DFT results

* silver cadmium bromide (Ag₆CdBr₈) [Fm-3m]: r2SCAN+rVV10 rigidity modulus 11 GPa, Young's modulus E 31 GPa
* lanthanum bismuth sulfide (La₆BiS₄) [Cmcm]: r2SCAN+rVV10 rigidity modulus 30 GPa, Young's modulus E 79 GPa